Computed values

Compound, Space group, System, Method, Remark, Result
RuCp adsorbed on Al-terminated RuAl(100), -, -, rev-vdW-DF2, this method missed its lab check, "formation energy (against Ru(s), CH4(g) and H2(g)) 4.78 eV"
amorphous oxide with a metal composition of In:Ga:Zn = 1:1:4, -, "O atom (of a hydroxyl; neighbours Zn at 2.05 Å (which has 4 O), Zn at 2.05 Å (4 O), Zn at 2.15 Å (4 O); H at 0.987 Å; 0.99 Å from the defect) at interstitial H (charge +1; as a hydroxyl; nearest metals Zn at 2.5 Å, Zn at 2.5 Å, Zn at 2.6 Å, Zn at 2.7 Å and Ga at 3.2 Å), 1 eV broadening, energy scale calibrated to ZnO's measured peak", r²SCAN with half a core hole, not checked against measurements; a learned potential made the glass, peak cross-section of the O K-edge absorption (the only peak) 1.74 Mb
monoclinic HfO2, P21/c, "Te on O's site, on the O site with 4 Hf neighbours at a mean 2.20 Å, net spin 1 μB at charge +3 and 0 μB at charge +2, in a metastable form at charge +2", r²SCAN, it has rearranged away from the named sites; one charge is never the lowest (negative U); the host also self-traps holes; such energies were too low in their lab check, vertical emission energy if radiative (hole capture at charge +2) 0.58 eV; vertical photoionization energy (hole release from charge +3) 2.91 eV
"slab model of the orthorhombic Pca21 Hf₀.₅Zr₀.₅O₂ (001) surface (free-standing, 6 cation layers)", -, "polar axis c, Hf and Zr in alternate planes, with 1 HCl taken up on each face per 26 Å² cell, faces named by its polarization as cut", r²SCAN+rVV10, "not checked against measurements; the film left that phase as it relaxed, and what it became depends on the search", excess stress per face along the cell's 5.04 Å edge (positive if tensile) -9.51 N/m; excess stress per face perpendicular to the cell's 5.04 Å edge (positive if tensile) -5.21 N/m; magnitude of the shear excess stress per face along the cell's 5.04 Å edge 0.02 N/m
gaseous WCp2⁺, -, "quartet, cation of: bis(cyclopentadienyl)tungsten", ωB97X-D3(BJ), -, zero-point energy 4.656 eV
two-atom system of uncharged S and Ca in free space, -, lowest electronic state found, scalar-relativistic r²SCAN, -, energy of the next electron configuration found above the lowest (0.8 Å apart) 0.57 eV; energy of the next electron configuration found above the lowest (0.9 Å apart) 0.29 eV; energy of the next electron configuration found above the lowest (1 Å apart) 0.71 eV; energy of the next electron configuration found above the lowest (1.1 Å apart) 0.09 eV; energy of the next electron configuration found above the lowest (1.2 Å apart) 0.42 eV; energy of the next electron configuration found above the lowest (1.3 Å apart) 0.12 eV
porous organosilicate glass (SiCOH) with two methyl groups to three Si (modelled as Si27C18O45H54), -, one CH4 molecule, rev-vdW-DF2 on r²SCAN+rVV10 geometries, not checked against measurements; the glass is a bond-switching model, "solution energy at the lowest site (from the free gas, negative if bound, median over 5 cells) -0.25 eV"
dissociative electron attachment to gas-phase RuO₂(OH) yielding O⁻ and RuO(OH), -, -, r²SCAN-D4//ωB97X-D3(BJ), not checked against measurements; a ground state's spin is unsure, thermochemical threshold energy at 0 K 3.90 eV